First-principles data

Crystal & Space group & Method & Result \\
\hline
Ba3InRhO6 & R-3c & r2SCAN & density of states effective mass for electrons 0.49 m_e; conduction band effective density of states N$_c$ at 300 K 8.6e+18 cm⁻³; energy difference between the first and second conduction bands 0.30 eV; hole effective mass 3.9 m_e; hole DOS effective mass 9.7 m_e; effective DOS N$_v$ (T = 300 K) 7.6e+20 cm⁻³ \\
Ba$_3$Sb$_2$ & R-3c, No. 167 & r2SCAN+rVV10 & density of states effective mass for electrons 0.28 m_e; conduction band effective density of states N$_c$ at 300 K 3.7e+18 cm⁻³; energy difference between the first and second conduction bands 0.64 eV; hole effective mass 1.7 m_e; hole DOS effective mass 5.8 m_e; effective DOS N$_v$ (T = 300 K) 3.5e+20 cm⁻³ \\
Co$_2$Ca$_3$O$_6$ & C2/c, No. 15 & r2SCAN+U & density of states effective mass for electrons 23 m_e; conduction band effective density of states N$_c$ at 300 K 2.8e+21 cm⁻³; spacing of the two lowest conduction bands in the spin channel of the CBM 0.00 eV; hole effective mass 4.7 m_e; hole DOS effective mass 7.0 m_e; effective DOS N$_v$ (T = 300 K) 4.7e+20 cm⁻³ \\
Al3CrO6 & R3 & r2SCAN+U & density of states effective mass for electrons 19 m_e; conduction band effective density of states N$_c$ at 300 K 2.1e+21 cm⁻³; spacing of the two lowest conduction bands in the spin channel of the CBM 0.04 eV; hole effective mass 10 m_e; hole DOS effective mass 9.8 m_e; effective DOS N$_v$ (T = 300 K) 7.7e+20 cm⁻³ \\